First-principles data

Task: estimate the SevenNet-l3i5 (machine-learned potential) result for TiTaNiAu in P4mm.
Answer: formation energy -0.32 eV per atom

Task: estimate the r2SCAN+D3(BJ) result for BeMgCd2S2Se2 in #6 (remark: doubtful: it includes the strain energy of another functional's geometry).
Answer: formation energy -1.01 eV per atom

Q: What does vdW-DF3-opt2 give for Rb2TeF4Br2 in #139?
A: The formation energy is -2.11 eV per atom.

Task: estimate the DFT (PBEsol) result for lanthanum scandium tin nitride (La2ScSnN) in #123.
Answer: formation energy -1.07 eV per atom

Q: What does r2SCAN meta-GGA give for RbLi2Sb in R-3m?
A: The formation energy is -0.70 eV per atom.

Q: What does HSE06 hybrid DFT give for copper nickel tin oxide (Cu2NiSnO4) in #10?
A: The formation energy is -1.19 eV per atom.

Q: What does HSE06 hybrid DFT give for NiPd5 intermetallic in #65?
A: The formation energy is -0.16 eV per atom.

Task: estimate the PET-OMat-S (machine-learned potential) result for NaYSSe in R3m.
Answer: formation energy -1.79 eV per atom

Q: What does PET-MAD-S 1.6 (machine-learned potential) give for ZrTa2Pd3Zn6 intermetallic in #44?
A: The formation energy is -0.25 eV per atom.

Q: What does PET-OMAD-S (machine-learned potential) give for A15 PdV3?
A: The formation energy is -0.17 eV per atom.

Task: estimate the DFT (PBEsol) result for Cs6OTe2 in #164.
Answer: formation energy -1.07 eV per atom

Q: What does r2SCAN+D3(BJ)-ATM give for ScOI in C2/m?
A: The formation energy is -2.96 eV per atom.

Task: estimate the r2SCAN+rVV10 result for Pd2CuZn5 intermetallic in #139.
Answer: formation energy -0.34 eV per atom

Task: estimate the r2SCAN meta-GGA result for CaPtCu4 in P-6m2.
Answer: formation energy -0.32 eV per atom

Q: What does r2SCAN+D3(BJ)-ATM give for CsHS in #11?
A: The formation energy is -0.98 eV per atom.
Experiment gives CsHS (Pm-3m) a formation enthalpy of -263.2 kJ/mol.

Task: estimate the HSE06 hybrid DFT result for calcium rhodium manganese silicide (CaRhMnSi2) in #119 (remark: doubtful).
Answer: formation energy -0.68 eV per atom

Q: What does r2SCAN meta-GGA give for Mg2Na2SbP in #129 ((2,2) superlattice)?
A: The formation energy is -0.69 eV per atom.

Task: estimate the TPSS result for strontium palladium silicide (SrPd2Si2) in #139.
Answer: formation energy -0.71 eV per atom

Task: estimate the AM05 result for Cd3S2Se in #15 (remark: doubtful: it includes the strain energy of another functional's geometry).
Answer: formation energy -0.45 eV per atom

Task: estimate the DFT (PBEsol) result for SrCaNiGa intermetallic in #160.
Answer: formation energy -0.30 eV per atom

Q: What does RPA@r2SCAN give for CaMgNi4 intermetallic in #216?
A: The formation energy is -0.16 eV per atom.

Task: estimate the r2SCAN meta-GGA result for sodium silver gold oxide (Na6AgAuO2) in #187.
Answer: formation energy -0.68 eV per atom

Q: What does DFT (PBEsol) give for silver bromide (AgBr3) in #166?
A: The formation energy is -0.31 eV per atom.

Q: What does DFT (PBEsol) give for Re2As3P5 in #1?
A: The formation energy is -0.19 eV per atom.